Simulation summary

Crystal, Symmetry, Functional, Result, expt.
VF2, P21212, r2SCAN+U+rVV10, density 4.08 g/cm³; energy above competing phases 13 meV/atom, VF2 (P42/mnm): density 3.96 g/cm³ (293 K)
chalcopyrite N2SiZn, -, r2SCAN+rVV10, density 4.96 g/cm³; energy above competing phases 6 meV/atom; cohesive energy 5.04 eV/atom, -
monoclinic F2Li2O4PV, "Pc, #7", r2SCAN+U, density 3.14 g/cm³; energy above competing phases 34 meV/atom, -
triclinic potassium lead oxide (K4PbO4), "P-1, #2", r²SCAN, density 3.79 g/cm³; energy above competing phases -62 meV/atom; cohesive energy 3.36 eV/atom, -
tetragonal ILu3O4, "P4/mmm, #123", r²SCAN, density 8.73 g/cm³; energy above competing phases 166 meV/atom; cohesive energy 6.54 eV/atom, -
cubic Co-Pt-In compound Co12Pt3In, "Im-3m, #229", r²SCAN, density 11.82 g/cm³; cohesive energy 4.76 eV/atom; states at Fermi level 0.791 per eV per atom, -
Cs6RbTlO4, P3m1, r2SCAN+rVV10, density 5.16 g/cm³; cohesive energy 2.77 eV/atom, -
La2Y4O9, C2/m, GGA-PBE, density 5.73 g/cm³; cohesive energy 7.03 eV/atom, -